DFT results

* Ir2NiGa (Fm-3m): r2SCAN+rVV10 density of states within about 0.4 eV of the Fermi energy 0.644 states/eV per atom, spin polarisation near the Fermi level -53.53 %, maximum spin magnetic moment on a single atom 1.067 Bohr magnetons
* WO3 (Pm-3m), substitutional Au on the W site (Au_W), substituted fraction x = 1/8: r²SCAN (remark: doubtful) M_tot per cell 0.330 Bohr magnetons, maximum spin magnetic moment on a single atom 0.029 Bohr magnetons
* trigonal Te (P3121), (0001) surface, slab thickness = 4.0 Å: GGA-PBEsol E_surf 0.62 J/m^2
* Ba2NH (R3m), neutral vacancy on the H sublattice (V_H), 28-atom supercell, referenced to the pure elements: DFT-LDA (remark: doubtful: it includes the strain energy of another functional's geometry) energy of formation 1.62 eV
* SrMg5S6 (C2/m): DFT-LDA direction-averaged hole mass m_h (harmonic mean) 0.489 m_0
* WPtNi2 (I-4m2), neutral Ni-on-Pt antisite defect (Ni_Pt), 36-atom supercell, referenced to the pure elements: r²SCAN energy of formation 0.66 eV
* CsTiSeS2 (P-1), (100) surface, slab thickness = 5.4 Å: r²SCAN IP 5.04 eV
* Fe4CoGa (P4/mmm), (110) surface, slab thickness = 8.1 Å: HSE work function 4.63 eV
* CuInS2 (Pna21), (010) surface, slab thickness = 15.5 Å: HSE calculated min. direct gap 1.666 eV [experiment: bulk CuInS2 (tetragonal, I-42d): band gap = 1.5 eV (direct)]
* LaNi2Ag3 (P6/mmm), substitutional Al on the Ni site (Al_Ni), substituted fraction x = 1/12: SevenNet-l3i5 (machine-learned potential) ΔE_sub -0.98 eV
* VNiGa (I4mm), neutral Ni vacancy, 27-atom cell, from the pure elements: BEEF-vdW (remark: doubtful: it includes the strain energy of another functional's geometry) energy of formation 1.36 eV
* TiPt2Ga (P63/mmc), (10-10) surface, slab thickness = 10.9 Å: r²SCAN mean nearest-neighbour (NN) spacing 2.541 Å, slab thickness d between the centres of the outermost atoms 9.479 Å, shortest nearest-neighbor distance 2.485 Å